Computed values

With OrbMol (a learned potential, on PBE0 structures), we obtain for the F₂(HO)Si-OSiH₃ + HF + H₂O reaction an energy barrier of 0.099 eV and an E_rxn of -0.089 eV.